Relaxed structures from a DFT study of C on Sb's site at the Sb core of the 30° Shockley partial in AlSb (F-43m)

They can include metastable forms and reference structures, such as a clean host or a free molecule. Learned potentials proposed many of the starting structures, and made any amorphous part.

The defect in the dipole's cell (Al288CSb287, charge -2, net moment 1 μB), relaxed in r2SCAN:
576
Lattice="23.3494 -21.4254 1.0394 22.1577 21.4254 -0.9375 0 0 17.4789" pbc="T T T"
Sb 13.614 10.249 -0.402
Al 31.264 11.254 -0.369
Al 16.156 11.131 -0.264
Sb 18.728 6.679 -0.216
Sb 26.314 6.686 -0.18
Al 21.259 7.567 -0.179
Al 28.826 7.586 -0.241
Sb 21.24 10.241 -0.192
Sb 28.793 10.258 -0.242
Al 23.768 11.136 -0.187
Sb 16.187 13.814 -0.233
Al 18.73 14.697 -0.154
Al 26.296 14.712 -0.204
Sb 26.478 17.37 -0.172
Al 26.384 4.012 -0.121
Sb 23.776 13.806 -0.146
Sb 18.805 17.373 -0.059
Al 16.537 0.439 0.024
Al 24.003 0.439 0.033
Al 21.35 18.274 -0.033
Sb 14.076 -0.501 0.081
Al 14.017 -3.182 0.237
Al 6.954 -3.404 0.254
Al 29.266 -3.114 0.251
Sb 31.912 -7.56 0.421
Sb 11.56 -4.24 0.41
Sb 34.468 -3.904 0.416
Al 11.655 -6.857 0.505
Al 34.446 -6.611 0.523
Sb 9.075 -7.5 0.556
Al 37.034 -3.06 0.912
Sb 6.738 -0.644 0.88
Al 4.321 0.397 1.031
Sb 44.882 -0.469 1.173
Al 42.393 0.446 1.238
Sb 4.642 3.079 1.321
Sb 37.194 -0.398 1.372
Al 7.189 4.001 1.416
Sb 7.24 6.685 1.505
Al 37.579 4.086 1.618
Sb 37.618 6.746 1.659
Al 9.792 7.543 1.698
Sb 12.437 3.065 1.82
Sb 35.068 3.273 1.809
Al 32.571 7.676 1.792
Sb 32.538 10.346 1.799
Al 12.346 11.172 1.759
Al 14.962 3.996 1.948
Sb 14.912 6.678 1.863
Sb 30.091 6.699 1.936
Sb 17.437 10.248 1.933
Sb 10.436 -0.716 1.994
Al 30.156 4.022 2.002
Sb 22.527 6.674 2.015
Al 17.447 7.568 1.956
Al 25.048 7.567 2.007
Sb 25.019 10.238 1.997
Al 19.973 11.134 1.991
Al 27.535 11.14 1.954
Sb 19.996 13.812 2.031
Sb 27.538 13.803 1.977
Al 22.53 14.705 2.045
Sb 32.741 -0.445 2.121
Sb 20.071 3.111 2.061
Sb 27.651 3.118 2.067
Al 22.592 4 2.077
Sb 22.643 17.379 2.114
Al 25.203 18.269 2.051
Sb 25.299 -0.455 2.218
Al 12.804 0.427 2.21
Al 20.232 0.44 2.225
Al 27.809 0.443 2.179
Sb 17.73 -0.457 2.258
Sb 20.402 -18.298 2.398
Al 22.928 -17.399 2.361
Sb 22.994 -14.72 2.444
Al 22.985 -6.69 2.447
Sb 15.304 -4.034 2.441
Sb 22.918 -4.015 2.371
Al 17.818 -3.132 2.373
Al 25.44 -3.128 2.378
Al 17.972 -13.803 2.507
Al 25.527 -13.839 2.454
Sb 25.548 -11.156 2.483
Sb 17.974 -11.133 2.534
Al 28.08 -10.264 2.534
Al 20.491 -10.249 2.484
Sb 20.465 -7.575 2.463
Sb 28.071 -7.583 2.501
Al 15.404 -6.704 2.534
Sb 30.564 -4.007 2.48
Al 33.093 -3.071 2.533
Al 30.605 -6.687 2.581
Al 10.397 -3.329 2.62
Al 35.054 0.734 2.621
Sb 33.167 -11.181 2.688
Al 12.927 -10.283 2.667
Sb 12.914 -7.632 2.698
Sb 35.719 -7.553 2.741
Sb 7.862 -4.078 2.748
Al 7.902 -6.728 2.834
Al 38.271 -6.698 2.982
Al 8.149 0.369 2.975
Sb 38.335 -4.018 3.073
Al 40.903 -3.145 3.174
Sb 3.09 -0.475 3.222
Al 0.602 0.442 3.291
Sb 41.148 -0.473 3.407
Al 38.654 0.404 3.511
Sb 8.502 3.025 3.56
Sb 38.801 3.106 3.754
Al 11.07 3.894 3.938
Sb 11.072 6.606 3.909
Al 36.361 7.623 3.863
Al 33.86 4.21 3.999
Sb 33.813 6.853 3.986
Al 13.607 7.548 4.025
Sb 13.616 10.248 3.969
Al 31.305 11.168 4.039
Al 28.83 7.583 4.129
Sb 28.796 10.251 4.128
Al 16.157 11.139 4.108
Sb 16.185 13.825 4.14
Sb 16.258 3.111 4.172
Sb 31.422 3.121 4.175
Al 18.786 4.001 4.229
Al 26.38 4.004 4.247
Sb 18.726 6.678 4.157
Sb 26.317 6.677 4.189
Al 21.255 7.564 4.194
Sb 21.236 10.239 4.179
Al 23.763 11.131 4.186
Sb 23.78 13.806 4.223
Al 18.732 14.702 4.219
Al 26.309 14.694 4.184
Al 31.518 0.423 4.329
Sb 23.869 3.109 4.273
Sb 18.817 17.379 4.312
Sb 26.365 17.369 4.259
Al 21.371 18.275 4.322
Sb 21.52 -0.455 4.41
Sb 29.018 -0.454 4.41
Al 16.427 0.441 4.414
Al 24.025 0.438 4.392
Sb 24.178 -18.302 4.535
Al 26.726 -17.419 4.543
Al 21.627 -3.128 4.54
Sb 13.923 -0.474 4.487
Al 19.148 -17.399 4.6
Sb 26.789 -14.733 4.638
Al 21.733 -13.826 4.637
Sb 24.255 -7.583 4.642
Al 19.193 -6.687 4.647
Sb 19.11 -4.016 4.564
Sb 26.722 -4.022 4.588
Al 14.079 -3.147 4.649
Al 29.25 -3.119 4.629
Sb 19.212 -14.718 4.677
Al 29.326 -13.834 4.718
Sb 21.748 -11.146 4.668
Sb 29.361 -11.147 4.733
Al 24.275 -10.262 4.664
Al 16.708 -10.245 4.726
Sb 16.682 -7.576 4.711
Al 26.784 -6.698 4.671
Sb 14.202 -11.15 4.828
Al 31.903 -10.255 4.849
Sb 31.918 -7.557 4.79
Sb 34.489 -3.902 4.782
Al 11.636 -6.713 4.875
Al 34.454 -6.61 4.891
Sb 11.591 -4.038 4.882
Sb 9.127 -7.597 5.021
Al 6.729 -3.162 5.067
Sb 6.951 -0.481 5.243
Al 35.111 0.741 5.239
Al 37.077 -3.093 5.264
Al 4.441 0.433 5.367
Sb 44.841 -0.466 5.564
Al 42.341 0.443 5.641
Sb 37.422 -0.463 5.722
Sb 4.645 3.11 5.682
Al 7.213 3.964 5.747
Sb 7.255 6.66 5.854
Al 37.603 4.091 5.959
Sb 37.622 6.752 6.029
Sb 35.105 3.264 6.133
Al 9.799 7.536 6.063
Al 12.348 11.173 6.129
Sb 12.407 3.051 6.196
Sb 14.903 6.667 6.238
Al 32.574 7.654 6.212
Sb 32.556 10.309 6.223
Al 14.94 3.981 6.324
Al 30.143 4.021 6.343
Sb 30.084 6.696 6.31
Al 17.439 7.562 6.327
Sb 17.433 10.242 6.302
Al 27.537 11.126 6.328
Sb 20.075 3.114 6.434
Sb 27.64 3.113 6.439
Al 22.595 4 6.449
Sb 22.528 6.674 6.385
Al 25.049 7.563 6.375
Sb 25.018 10.235 6.368
Al 19.969 11.129 6.362
Sb 19.997 13.805 6.399
Sb 27.529 13.792 6.369
Al 22.531 14.698 6.419
Sb 32.957 -0.382 6.473
Sb 22.605 17.374 6.503
Al 25.136 18.282 6.475
Sb 17.742 -0.454 6.593
Sb 25.262 -0.461 6.607
Al 20.24 0.443 6.575
Al 27.763 0.44 6.58
Al 22.921 -17.4 6.731
Sb 22.899 -4.017 6.746
Al 12.642 0.408 6.673
Sb 20.392 -18.3 6.769
Sb 22.992 -14.72 6.813
Al 25.524 -13.832 6.822
Sb 20.457 -7.571 6.839
Al 22.978 -6.691 6.82
Sb 15.351 -4.028 6.837
Sb 30.589 -3.985 6.843
Al 17.85 -3.127 6.752
Al 25.424 -3.132 6.751
Al 17.974 -13.795 6.875
Sb 17.968 -11.125 6.908
Sb 25.551 -11.15 6.851
Al 28.085 -10.258 6.907
Al 20.487 -10.245 6.857
Sb 28.082 -7.574 6.871
Al 15.413 -6.699 6.903
Al 30.618 -6.671 6.948
Al 33.123 -3.034 6.888
Al 12.93 -10.278 7.02
Sb 12.917 -7.624 7.022
Sb 33.171 -11.186 7.056
Sb 35.72 -7.551 7.113
Al 7.878 -6.727 7.235
Al 10.378 -3.243 7.154
Sb 7.864 -4.071 7.311
Al 38.27 -6.692 7.362
Sb 38.335 -4.009 7.468
Sb 3.145 -0.46 7.543
Al 40.91 -3.136 7.555
Sb 10.431 -0.653 7.617
Al 0.649 0.446 7.626
Al 8.062 0.432 7.552
Sb 41.069 -0.457 7.824
Al 38.562 0.475 7.966
Sb 8.469 3.079 7.96
Sb 38.788 3.151 8.135
Al 36.356 7.631 8.234
Al 11.057 3.895 8.318
Sb 11.068 6.607 8.284
Sb 13.616 10.248 8.339
Al 33.859 4.089 8.355
Sb 33.838 6.764 8.371
Al 13.602 7.548 8.396
Al 31.29 11.179 8.423
Sb 16.262 3.105 8.541
Sb 31.387 3.148 8.537
Sb 18.727 6.681 8.527
Al 28.823 7.573 8.506
Sb 28.791 10.242 8.507
Al 16.159 11.133 8.478
Sb 16.195 13.817 8.507
Al 31.602 0.483 8.617
Sb 23.866 3.108 8.647
Al 18.783 4.005 8.598
Al 26.379 4.004 8.622
Sb 26.309 6.676 8.563
Al 21.256 7.565 8.564
Sb 21.235 10.24 8.551
Al 23.762 11.131 8.559
Sb 23.774 13.804 8.6
Al 18.74 14.7 8.588
Al 26.3 14.695 8.577
Sb 29.094 -0.444 8.744
Sb 18.835 17.376 8.687
Sb 26.345 17.367 8.655
Al 21.391 18.275 8.727
Sb 14.044 -0.475 8.829
Sb 21.481 -0.454 8.793
Al 16.511 0.437 8.782
Al 23.99 0.435 8.776
Sb 24.184 -18.299 8.899
Al 26.725 -17.405 8.911
Al 21.617 -3.127 8.923
Al 19.152 -17.395 8.975
Sb 19.213 -14.715 9.045
Sb 26.792 -14.725 9.003
Al 21.736 -13.826 9.007
Sb 21.753 -11.146 9.034
Al 24.279 -10.262 9.034
Sb 24.262 -7.582 9.009
Al 19.18 -6.684 9.024
Al 26.789 -6.691 9.037
Sb 19.099 -4.01 8.963
Sb 26.732 -4.013 8.951
Al 14.086 -3.153 9.033
Al 29.263 -3.113 8.989
Al 29.34 -13.858 9.077
Sb 29.366 -11.165 9.098
Al 16.697 -10.242 9.104
Sb 16.666 -7.571 9.095
Sb 14.181 -11.128 9.209
Al 31.903 -10.262 9.216
Sb 31.914 -7.562 9.16
Sb 34.473 -3.905 9.153
Al 11.676 -6.82 9.251
Al 34.448 -6.612 9.262
Sb 11.655 -4.196 9.267
Sb 9.129 -7.597 9.405
Al 6.695 -3.14 9.606
Al 37.04 -3.061 9.647
Sb 6.775 -0.452 9.733
Al 4.312 0.451 9.793
Sb 44.915 -0.466 9.917
Al 42.415 0.442 9.978
Sb 37.196 -0.4 10.108
Sb 4.618 3.121 10.061
Al 7.192 3.968 10.15
Sb 7.246 6.661 10.242
Al 37.581 4.085 10.356
Sb 37.619 6.746 10.397
Al 9.794 7.53 10.438
Sb 35.07 3.272 10.549
Al 12.345 11.167 10.499
Sb 12.417 3.047 10.567
Sb 14.905 6.67 10.606
Al 32.572 7.681 10.565
Sb 32.54 10.35 10.614
Al 14.94 3.985 10.688
Al 30.156 4.024 10.746
Sb 30.092 6.702 10.685
Al 17.441 7.564 10.698
Al 25.047 7.567 10.749
Sb 17.435 10.245 10.676
Sb 25.02 10.238 10.74
Al 19.972 11.133 10.736
Al 27.536 11.143 10.7
Sb 27.54 13.806 10.75
Sb 20.066 3.111 10.805
Sb 27.652 3.119 10.81
Al 22.588 4 10.82
Sb 22.525 6.674 10.757
Sb 19.997 13.812 10.776
Al 22.533 14.706 10.8
Sb 10.364 -0.696 10.915
Sb 32.741 -0.446 10.858
Al 27.808 0.445 10.92
Sb 22.648 17.38 10.91
Al 25.209 18.273 10.914
Sb 17.709 -0.454 11.018
Sb 25.298 -0.455 10.956
Al 12.731 0.399 10.986
Al 20.215 0.439 10.974
Sb 20.408 -18.3 11.136
Al 22.933 -17.401 11.101
Sb 22.918 -4.016 11.11
Al 25.44 -3.127 11.117
Sb 22.997 -14.722 11.182
Al 17.973 -13.802 11.245
Al 25.53 -13.839 11.197
Sb 25.55 -11.157 11.222
Al 20.492 -10.248 11.222
Sb 20.464 -7.575 11.202
Sb 28.072 -7.586 11.236
Al 22.985 -6.691 11.186
Sb 30.564 -4.008 11.215
Al 17.815 -3.127 11.15
Sb 17.974 -11.132 11.271
Al 28.082 -10.267 11.268
Al 15.394 -6.687 11.29
Al 30.606 -6.688 11.318
Sb 15.3 -4.016 11.258
Al 33.094 -3.071 11.268
Sb 33.168 -11.19 11.428
Al 12.92 -10.257 11.423
Al 10.374 -3.278 11.446
Al 35.055 0.731 11.355
Sb 12.898 -7.601 11.465
Sb 35.72 -7.556 11.48
Al 7.897 -6.707 11.626
Al 38.271 -6.7 11.72
Sb 7.863 -4.063 11.825
Sb 38.337 -4.019 11.809
Al 40.906 -3.146 11.91
Al 8.175 0.356 11.934
Sb 3.118 -0.467 11.993
Al 0.621 0.441 12.049
Sb 41.154 -0.474 12.14
Al 38.658 0.402 12.245
Sb 8.474 3.031 12.34
Sb 38.805 3.103 12.49
Al 36.364 7.623 12.601
Al 11.048 3.872 12.687
Al 33.865 4.2 12.744
Sb 11.067 6.59 12.655
Sb 33.822 6.84 12.739
Sb 13.611 10.239 12.71
Al 13.598 7.537 12.766
Al 16.15 11.132 12.848
Al 31.282 11.266 12.83
Sb 16.241 3.096 12.913
Sb 31.424 3.118 12.915
Sb 18.722 6.671 12.898
Sb 26.323 6.69 12.931
Al 21.253 7.563 12.936
Al 28.834 7.602 12.875
Sb 21.24 10.239 12.922
Sb 28.803 10.275 12.877
Al 23.768 11.137 12.932
Sb 16.178 13.819 12.88
Sb 23.873 3.115 13.012
Al 18.773 3.994 12.971
Al 26.384 4.014 12.989
Sb 23.785 13.809 12.972
Al 18.722 14.698 12.96
Al 26.309 14.717 12.964
Sb 21.528 -0.453 13.147
Sb 29.019 -0.455 13.148
Al 24.031 0.443 13.131
Al 31.519 0.421 13.067
Sb 18.793 17.375 13.058
Sb 26.491 17.379 13.084
Al 21.339 18.273 13.081
Al 16.39 0.427 13.182
Sb 24.178 -18.301 13.281
Al 19.152 -17.401 13.337
Al 26.724 -17.417 13.304
Sb 19.128 -4.019 13.317
Sb 26.726 -4.023 13.324
Al 21.64 -3.126 13.285
Sb 13.871 -0.484 13.274
Sb 19.216 -14.721 13.412
Sb 26.79 -14.732 13.386
Al 21.737 -13.828 13.375
Al 29.328 -13.837 13.449
Sb 21.751 -11.149 13.404
Al 24.278 -10.264 13.404
Sb 24.258 -7.586 13.38
Al 19.196 -6.69 13.389
Al 26.786 -6.699 13.408
Al 29.253 -3.119 13.366
Sb 29.361 -11.149 13.467
Al 16.713 -10.247 13.467
Sb 16.685 -7.579 13.453
Sb 31.917 -7.558 13.527
Sb 34.487 -3.904 13.518
Al 13.973 -3.154 13.452
Sb 14.208 -11.15 13.566
Al 31.902 -10.257 13.585
Al 11.592 -6.665 13.636
Al 34.453 -6.611 13.628
Sb 11.447 -3.998 13.769
Sb 9.07 -7.477 13.874
Al 37.074 -3.095 13.998
Al 35.113 0.731 13.972
Sb 6.963 -0.608 14.143
Al 4.468 0.379 14.172
Sb 44.828 -0.467 14.303
Al 6.975 -3.37 14.399
Al 42.333 0.445 14.379
Sb 4.655 3.076 14.429
Sb 37.425 -0.467 14.456
Al 7.197 3.997 14.498
Sb 7.246 6.683 14.6
Al 37.606 4.087 14.694
Sb 37.628 6.747 14.763
Al 9.795 7.54 14.799
Sb 35.112 3.25 14.872
Al 32.572 7.663 14.95
Al 12.344 11.173 14.867
Sb 12.363 2.984 14.955
Sb 14.884 6.636 14.978
Sb 30.087 6.699 15.049
Sb 17.423 10.226 15.041
Sb 32.556 10.32 14.959
Al 14.908 3.939 15.064
Al 30.146 4.023 15.081
Sb 22.547 6.695 15.123
Al 17.424 7.542 15.066
Al 25.07 7.605 15.113
Sb 25.064 10.288 15.107
Al 19.96 11.118 15.101
Al 27.589 11.228 15.068
Sb 19.983 13.794 15.138
Sb 27.646 13.917 15.11
Sb 32.959 -0.385 15.211
Sb 20.084 3.121 15.169
Sb 27.643 3.116 15.178
Al 22.605 4.017 15.186
Al 22.515 14.69 15.159
Sb 22.581 17.362 15.246
Al 25.118 18.242 15.216
Sb 17.762 -0.458 15.325
Sb 25.27 -0.46 15.343
Al 20.256 0.448 15.311
Al 27.769 0.442 15.318
Sb 20.391 -18.299 15.511
Al 22.921 -17.4 15.475
Sb 22.915 -4.018 15.484
Al 17.849 -3.131 15.49
Al 25.436 -3.131 15.489
Al 12.571 0.327 15.495
Sb 22.992 -14.72 15.554
Al 17.979 -13.8 15.611
Al 25.525 -13.835 15.57
Sb 25.551 -11.152 15.594
Sb 17.976 -11.131 15.643
Al 28.084 -10.258 15.642
Al 20.493 -10.25 15.594
Sb 20.465 -7.577 15.576
Sb 28.082 -7.575 15.608
Al 15.405 -6.713 15.641
Al 22.984 -6.693 15.558
Sb 15.348 -4.043 15.567
Sb 30.589 -3.986 15.581
Al 33.123 -3.036 15.627
Al 30.618 -6.671 15.686
Sb 33.168 -11.184 15.795
Al 12.933 -10.278 15.754
Sb 12.908 -7.629 15.751
Sb 35.715 -7.552 15.852
Al 7.872 -6.131 16
C 7.882 -4.104 16.047
Al 9.797 -3.473 15.996
Al 38.264 -6.694 16.101
Sb 38.316 -4.011 16.208
Al 40.883 -3.134 16.293
Sb 3.093 -0.49 16.295
Al 8.004 0.517 16.349
Al 0.619 0.448 16.371
Sb 10.276 -0.809 16.523
Sb 41.057 -0.456 16.56
Al 38.553 0.477 16.704
Sb 8.469 3.136 16.712
Sb 38.786 3.152 16.876
Sb 11.068 6.623 17.024
Al 36.362 7.621 16.967
Al 11.06 3.919 17.062
Al 33.862 4.078 17.088
Sb 33.845 6.751 17.095
Al 13.604 7.551 17.134
Sb 16.264 3.101 17.275
Sb 31.388 3.144 17.273
Al 18.788 4.004 17.333
Al 31.605 0.48 17.356
Sb 23.871 3.113 17.383
Sb 21.496 -0.453 17.526
Sb 29.096 -0.445 17.483
Sb 24.183 -18.299 17.643
Al 19.149 -17.394 17.716
Al 26.737 -17.431 17.657
Sb 26.792 -14.743 17.748
Al 21.735 -13.825 17.747
Sb 24.264 -7.581 17.749
Sb 19.116 -4.017 17.685
Sb 26.736 -4.014 17.692
Al 21.631 -3.126 17.655
Sb 19.213 -14.714 17.786
Al 29.329 -13.844 17.82
Sb 29.36 -11.154 17.839
Sb 21.754 -11.147 17.776
Al 16.705 -10.254 17.838
Al 24.28 -10.26 17.775
Sb 16.676 -7.584 17.823
Al 19.188 -6.691 17.758
Al 26.792 -6.692 17.777
Sb 14.191 -11.141 17.935
Al 31.899 -10.258 17.955
